First-principles data

hybrid DFT (HSE06) gives the neutral C_i defect in TiSi2C3 (Cm) (calculated in a cell of 48 atoms) a largest shift of a host atom of 0.483 Å.
r2SCAN+SOC gives Al8Cu2MoW (P312) a density of states within about 0.4 eV of the Fermi level of 0.537 states/eV per atom.
B1WC predicts that the P_Ti defect in Ruddlesden–Popper Ti2Sr3O7 (I4/mmm) (1-in-8 replacement) (remark: doubtful) has a net spin moment of the cell of 0.000 μB and a largest spin moment on one atom of 0.000 μB.
DFT (PBEsol) gives the Co_Pt defect (next to 11 Cu and 1 Pt) in Cu8Pt3 (C2/m) (1-in-9 replacement) a substitution energy of 1.15 eV.
DFT (PBEsol) gives a neutral Sr vacancy in SrYPt2Ga2 (C2/m) (24-atom cell, from the pure elements) a formation energy of 3.52 eV.
DFT (r2SCAN) predicts that the Cd_Ag defect in InAgSiSe4 (I-4) (20% Cd doping) has a lattice constant a of 5.778 Å, a lattice constant c of 11.03 Å, a mean distance from the doped site to its 4 nearest neighbours of 2.684 Å and a change in volume per atom of 0.958 %.
MACE-MPA-0 (machine-learned potential) predicts that the neutral O_i defect in GaInTi2 (P4/mmm) (32-atom supercell, referenced to the pure elements) has a formation energy of -3.67 eV.
v2-sregTM gives the (11-20) face of Pt2YMgSi2 (P-3m1) (4.2 Å thick film) a density of states within about 0.2 eV of the Fermi level of 0.617 states/eV per atom.
DFT (r2SCAN) predicts that the Se_S defect in BiRhS2 (R-3m) (1-in-14 replacement) has a density of states within about 0.4 eV of the Fermi level of 0.201 states/eV per atom.
DFT (PBEsol) gives the Fe_Cu defect (site 1 of 3) in Cu3Ag5 (P4mm) (1-in-12 replacement) a substitution energy of 0.94 eV.
hybrid DFT (HSE06) gives CdMgS2 (P3m1) a calculated widest gap near the Fermi level of 2.893 eV and a calculated gap between filled and empty levels of 2.893 eV.
hybrid DFT (HSE06) predicts that the (110) face of Ga3As2Sb (Cmc2_1) (8.1 Å thick film) has a surface energy of 0.50 J/m2.